[rev-vdW-DF2] (101) surface of α-cristobalite SiO2 with 4.9 Q³ silanols/nm², band of the Mo-O stretch of O bonded to Mo (one mode per cell) at the reacting site before the step O-MoOCl3* + H → O-MoOCl2* + HCl (earlier: MoOCl4 binds at O-H and loses Cl as HCl), supercell cross-section 1.6 nm²: average length of the stretching bonds = 1.666 Å